{"formula": "HfSTe", "sg": "Pm, #6", "case": "two-dimensional (2D) nanosheet, 2 layers", "xc": "MVS", "E_vac − E_VBM [eV]": 5.19}